DFT results

PET-OMat, on slabs that it relaxed and DFT didn't run on fergusonite LaNbO4 in C2/c finished: mean surface energy of the equilibrium shape, from slabs that a learned potential alone relaxed = 0.73 J/m², share of the equilibrium shape on its main form of face, from slabs that a learned potential alone relaxed = 29 %, flatness of the equilibrium shape, from slabs that a learned potential alone relaxed = 1.39, elongation of the equilibrium shape, from slabs that a learned potential alone relaxed = 1.07, sphericity of the equilibrium shape, from slabs that a learned potential alone relaxed = 0.91
PET-OMat, on slabs that it relaxed and DFT didn't run on BeAl2S4 in I-4 finished: mean surface energy of the equilibrium shape, from slabs that a learned potential alone relaxed = 0.54 J/m², share of the equilibrium shape on its main form of face, from slabs that a learned potential alone relaxed = 70 %, flatness of the equilibrium shape, from slabs that a learned potential alone relaxed = 1, elongation of the equilibrium shape, from slabs that a learned potential alone relaxed = 1.15, sphericity of the equilibrium shape, from slabs that a learned potential alone relaxed = 0.91
PET-OMat, on slabs that it relaxed and DFT didn't run on GaRhF6 in R-3 finished: mean surface energy of the equilibrium shape, from slabs that a learned potential alone relaxed = 0.68 J/m², share of the equilibrium shape on its main form of face, from slabs that a learned potential alone relaxed = 76 %, flatness of the equilibrium shape, from slabs that a learned potential alone relaxed = 1, elongation of the equilibrium shape, from slabs that a learned potential alone relaxed = 1.05, sphericity of the equilibrium shape, from slabs that a learned potential alone relaxed = 0.88
PET-OMat, on slabs that it relaxed and DFT didn't run on M'-gadolinium tantalate finished: mean surface energy of the equilibrium shape, from slabs that a learned potential alone relaxed = 0.78 J/m², share of the equilibrium shape on its main form of face, from slabs that a learned potential alone relaxed = 41 %, flatness of the equilibrium shape, from slabs that a learned potential alone relaxed = 1.25, elongation of the equilibrium shape, from slabs that a learned potential alone relaxed = 1.51, sphericity of the equilibrium shape, from slabs that a learned potential alone relaxed = 0.87
PET-OMat, on slabs that it relaxed and DFT didn't run on LiCrS₂ in P3̄m1, face: (0 0 1) finished: mean surface energy of the equilibrium shape, from slabs that a learned potential alone relaxed = 0.59 J/m², share of the equilibrium shape on its main form of face, from slabs that a learned potential alone relaxed = 56 %, flatness of the equilibrium shape, from slabs that a learned potential alone relaxed = 1.33, elongation of the equilibrium shape, from slabs that a learned potential alone relaxed = 1, sphericity of the equilibrium shape, from slabs that a learned potential alone relaxed = 0.89, share of the equilibrium shape on {001}, from slabs that a learned potential alone relaxed = 8 %
PET-OMat, on slabs that it relaxed and DFT didn't run on uranium oxytelluride (UOTe) in P4/nmm, face: (0 0 1) finished: mean surface energy of the equilibrium shape, from slabs that a learned potential alone relaxed = 0.12 J/m², share of the equilibrium shape on its main form of face, from slabs that a learned potential alone relaxed = 89 %, flatness of the equilibrium shape, from slabs that a learned potential alone relaxed = 15.21, elongation of the equilibrium shape, from slabs that a learned potential alone relaxed = 1, sphericity of the equilibrium shape, from slabs that a learned potential alone relaxed = 0.35, share of the equilibrium shape on {001}, from slabs that a learned potential alone relaxed = 89 %
PET-OMat, on slabs that it relaxed and DFT didn't run on layered perovskite potassium tetrafluorozincate finished: mean surface energy of the equilibrium shape, from slabs that a learned potential alone relaxed = 0.26 J/m², share of the equilibrium shape on its main form of face, from slabs that a learned potential alone relaxed = 45 %, flatness of the equilibrium shape, from slabs that a learned potential alone relaxed = 1.46, elongation of the equilibrium shape, from slabs that a learned potential alone relaxed = 1, sphericity of the equilibrium shape, from slabs that a learned potential alone relaxed = 0.83
PET-OMat, on slabs that it relaxed and DFT didn't run on gadolinium oxybromide (GdOBr) in P6̄m2, face: (0 0 1) finished: mean surface energy of the equilibrium shape, from slabs that a learned potential alone relaxed = 0.25 J/m², share of the equilibrium shape on its main form of face, from slabs that a learned potential alone relaxed = 61 %, flatness of the equilibrium shape, from slabs that a learned potential alone relaxed = 4.23, elongation of the equilibrium shape, from slabs that a learned potential alone relaxed = 1, sphericity of the equilibrium shape, from slabs that a learned potential alone relaxed = 0.68, share of the equilibrium shape on {001}, from slabs that a learned potential alone relaxed = 61 %
PET-OMat, on slabs that it relaxed and DFT didn't run on GaAlF₆ in R3̄ finished: mean surface energy of the equilibrium shape, from slabs that a learned potential alone relaxed = 0.76 J/m², share of the equilibrium shape on its main form of face, from slabs that a learned potential alone relaxed = 37 %, flatness of the equilibrium shape, from slabs that a learned potential alone relaxed = 1.02, elongation of the equilibrium shape, from slabs that a learned potential alone relaxed = 1, sphericity of the equilibrium shape, from slabs that a learned potential alone relaxed = 0.95
PET-OMat, on slabs that it relaxed and DFT didn't run on EuZn₂As₂ in P3̄m1, face: (0 0 1) finished: mean surface energy of the equilibrium shape, from slabs that a learned potential alone relaxed = 0.38 J/m², share of the equilibrium shape on its main form of face, from slabs that a learned potential alone relaxed = 83 %, flatness of the equilibrium shape, from slabs that a learned potential alone relaxed = 1.06, elongation of the equilibrium shape, from slabs that a learned potential alone relaxed = 1, sphericity of the equilibrium shape, from slabs that a learned potential alone relaxed = 0.84, share of the equilibrium shape on {001}, from slabs that a learned potential alone relaxed = 17 %